As1 Ga2 Ge1 P3 Zn1 (Cmc2_1)
functional: r2SCAN
formation energy per atom: -0.4 eV/atom

Li1 Pt2 Zr1 (Fm-3m)
functional: r2SCAN
formation energy per atom: -0.9 eV/atom

N4 Si2 W1 (P6_3/mmc)
functional: r²SCAN+rVV10
formation energy per atom: -1.1 eV/atom

Ge2 K1 Na1 O5 (P2_1/c)
functional: r²SCANh
formation energy per atom: -1.9 eV/atom

Au4 B2 Ca3 F32 (P3)
functional: r²SCAN+rVV10
formation energy per atom: -2.1 eV/atom

ordered SrSn0.5Ge0.5S2 (Cm)
functional: r2SCAN
formation energy per atom: -1.4 eV/atom

β-cadmium orthotellurate
functional: r2SCAN
formation energy per atom: -1.3 eV/atom

RbCa2Mo2O8(OH)·H2O (P1)
functional: HSE06
formation energy per atom: -2.1 eV/atom